Calculated properties

With rev-vdW-DF2, we obtain for HMe-amd adsorbed on Al-terminated NiAl(100) (HMe-amd: N,N'-dimethylacetamidine) a ZPE change on adsorption of 0.06 eV, a sum of net atomic Bader charges over the adsorbate of -1.70 e, a change in work function due to adsorption of one adsorbate per 1.0 nm² of -0.95 eV and a highest-frequency harmonic mode of the adsorbate of 3214 cm-1.

Calculations on O2 adsorbed on the Al-terminated Ni2Al3(10-11) surface with rev-vdW-DF2 (remark: some starts fell apart, so it may be short-lived) yield a ZPE change on adsorption of 0.03 eV, a sum of net atomic Bader charges over the adsorbate of -1.78 e, a change in work function due to adsorption of one adsorbate per 1.21 nm² of 0.41 eV and a highest-frequency harmonic mode of the adsorbate of 555 cm-1.

Calculations on Zr(CH3)2Cp2 adsorbed on Al-terminated D023-ZrAl3(110) with rev-vdW-DF2 yield a ZPE change on adsorption of 0.05 eV, a sum of net atomic Bader charges over the adsorbate of -0.10 e, a change in work function due to adsorption of one adsorbate per 2.45 nm² of -0.80 eV and a highest-frequency harmonic mode of the adsorbate of 3159 cm-1.

With rev-vdW-DF2, we obtain for CH3CHCH2* on Al/Ru-terminated RuAl(110) a ZPE change on adsorption of 0 eV, a sum of net atomic Bader charges over the adsorbate of -0.40 e, a change in work function due to adsorption of one adsorbate per 1.01 nm² of -0.44 eV and a highest-frequency harmonic mode of the adsorbate of 3013 cm-1.

With rev-vdW-DF2, we obtain for AlH2(CH3) on θ-CuAl2(101), Al/Cu termination a ZPE change on adsorption of 0.07 eV, a sum of net atomic Bader charges over the adsorbate of -0.35 e, a change in work function due to adsorption of one adsorbate per 1.41 nm² of -0.09 eV and a highest-frequency harmonic mode of the adsorbate of 3018 cm-1.

With rev-vdW-DF2, we obtain for NO* on Hf/N-terminated HfN(100) a ZPE change on adsorption of 0.05 eV, a sum of net atomic Bader charges over the adsorbate of -1.34 e, a change in work function due to adsorption of one adsorbate per 1.03 nm² of 0.69 eV and a highest-frequency harmonic mode of the adsorbate of 1022 cm-1.

Calculations on atomic F adsorbed on Rh(100) with rev-vdW-DF2 yield a ZPE change on adsorption of 0.04 eV, a sum of net atomic Bader charges over the adsorbate of -0.61 e, a change in work function due to adsorption of one adsorbate per 1.16 nm² of 0.18 eV and a highest-frequency harmonic mode of the adsorbate of 357 cm-1.

Calculations on CH3I adsorbed on the TiSi2 (131) facet terminated by silicon and titanium (C54 structure, a axis shortest, c axis longest) with rev-vdW-DF2 yield a ZPE change on adsorption of 0.02 eV, a sum of net atomic Bader charges over the adsorbate of -0.01 e, a change in work function due to adsorption of one adsorbate per 1.11 nm² of -0.55 eV and a highest-frequency harmonic mode of the adsorbate of 3104 cm-1.

Calculations on NH3 adsorbed on the ScSi (010) face terminated by scandium and silicon (c axis shortest, b axis longest) with rev-vdW-DF2 yield a ZPE change on adsorption of 0.07 eV, a sum of net atomic Bader charges over the adsorbate of -0.02 e, a change in work function due to adsorption of one adsorbate per 1.16 nm² of -0.43 eV and a highest-frequency harmonic mode of the adsorbate of 3439 cm-1.

With rev-vdW-DF2, we obtain for adsorbed SiCl3CH2CHCH2 on Ni–Si-terminated NiSi(010) (lattice constants ordered b < a < c) a ZPE change on adsorption of 0.03 eV, a sum of net atomic Bader charges over the adsorbate of -1.26 e, a change in work function due to adsorption of one adsorbate per 1.16 nm² of -0.37 eV and a highest-frequency harmonic mode of the adsorbate of 2949 cm-1.

With rev-vdW-DF2, we obtain for Ti(N(CH3)2)4 on Ti5Si3 (0001), Si/Ti-terminated a ZPE change on adsorption of 0.15 eV, a change in work function due to adsorption of one adsorbate per 1.44 nm² of -0.95 eV and a highest-frequency harmonic mode of the adsorbate of 3081 cm-1.